Computed values

crystal  symmetry  case  method  remark  result
monoclinic ordered Mg₀.₂Zn₀.₈Te  Cm, No. 8  neutral Zn vacancy (site 1 of 4), 30-atom supercell  LDA  doubtful  calculated widest gap near the Fermi level 0.952 eV
trigonal AgCuZn₃(112̄0)  P3m1, No. 156  4.2 Å thick  LDA  doubtful: it includes the strain energy of another functional's geometry  surface energy 1.33 J/m²